{"formula": "the reaction RuO3* → RuO2* + O* on Ru(0001)", "xc": "rev-vdW-DF2", "remark": "the saddle has no imaginary mode on a rigid slab", "Ru-O distance in the transition state (breaking bond) [Å]": 2.14, "net Bader charge on the adsorbate in the transition state [e]": -1.40, "zero-point correction to the forward barrier [eV]": -0.03}
{"formula": "clean Cu(111)", "case": "SiH2I2 adsorbed on a full inhibitor layer of aniline (bound by aniline → C6H6N* + ½ H2; 5.4 per nm²), less one molecule per cell,, 1.48 nm² cell, gas at 10 Pa", "xc": "transition-state theory on rev-vdW-DF2//r2SCAN+rVV10", "remark": "not checked against measurements; with estimated vibrations", "log10 of the equilibrium fractional coverage by the intact molecule, ignoring reactions (400 °C)": -11.2}
{"formula": "Si(001)-(2×1) with spectator H adatoms and a single C atom buried directly below the reaction site", "case": "reaction SiHCl3(g) → SiHCl2* + Cl* (dissociative adsorption) at the two atoms of one dimer (bare Si and bare Si), 2.36 nm² cell", "xc": "rev-vdW-DF2//r2SCAN+rVV10", "remark": "not checked against measurements", "adsorption energy before reaction (negative if bound) [eV]": -0.42, "reaction energy (from the separated reactants to the product) [eV]": -2.44}
{"formula": "amorphous multicomponent oxide with In, Ga and Zn cations in a mole ratio of 2:1:1", "case": "H atom (neighbours In at 1.78 Å (which has 4 O), In at 2.28 Å (5 O); nearest O at 2.47 and 2.51 Å) at interstitial H (charge -1; as H on metal; nearest metals In at 1.8 Å, In at 2.3 Å, Zn at 2.4 Å, Zn at 3.0 Å and Zn at 3.1 Å)", "xc": "r2SCAN", "remark": "such values missed their lab check, which had only other elements; a learned potential made the glass; usually not the lowest form at this charge", "quadrupole coupling C_Q of ²H [MHz]": 0.064, "field-gradient asymmetry η": 0.05}
{"formula": "P-doped 4H-SiC (P6₃mc, 0.781% of C sites substituted, 3.8×10²⁰ cm⁻³)", "case": "periodic array of neutral dopants, site beside 4 Si (quasi-cubic), at the undoped r2SCAN lattice, site symmetry 3m, no spin-orbit coupling", "xc": "LAK on r2SCAN geometries", "remark": "not checked against measurements; another form is close in energy, and other methods may prefer it", "number of free electrons per dopant": 1}
{"formula": "gaseous Mo(iPr)F5", "case": "name: pentafluoro(isopropyl)molybdenum", "xc": "binary-encounter-Bethe (BEB) theory on Hartree-Fock orbitals with an ωB97M-V threshold", "remark": "not checked against measurements; Hartree-Fock's electronic state may differ from DFT's", "total electron-impact ionization cross section at 100 eV [Å²]": 14.9, "total electron-impact ionization cross section at 200 eV [Å²]": 13.3, "total electron-impact ionization cross section at 500 eV [Å²]": 8.60, "total electron-impact ionization cross section at 1000 eV [Å²]": 5.42}
{"formula": "gas-phase reaction AlPhCl2 → AlCl2 + Ph", "xc": "a collision-limit estimate on CCSD(T)//PBE0-D3(BJ)", "remark": "not checked against measurements", "log10 of an upper bound on the high-pressure rate constant in s⁻¹ (200 °C)": -24.0, "log10 of an upper bound on the high-pressure rate constant in s⁻¹ (300 °C)": -16.4, "log10 of an upper bound on the high-pressure rate constant in s⁻¹ (400 °C)": -11.1}
{"formula": "clean Mo(110)", "case": "tetrakis(dimethylamido)hafnium adsorbed on a full inhibitor layer of 3-hexyne (bound by hexyne → C6H9* + ½ H2; 3.3 per nm²), less one molecule per cell,, 1.54 nm² cell", "xc": "rev-vdW-DF2//r2SCAN+rVV10", "remark": "not checked against measurements", "molecular adsorption energy (negative if bound) [eV]": -0.72}